According to DD-PBE0 on HSE06 geometries, the Sb_Sn-Zn_Sn complex in rutile tin dioxide (P42/mnm, tetragonal) (charge +1, spin 1, about C1 symmetry, nucleus: Sn with 6 O at 2.00 to 2.16 Å, 2.16 Å from the atom with the most spin, mean of 2 alike) (remark: the isotropic part lacks core polarization) has an isotropic ¹¹⁹Sn hyperfine coupling constant A_iso of 66.4 MHz and an anisotropic ¹¹⁹Sn hyperfine coupling constant b (A∥ = a + 2b) of 3.12 MHz.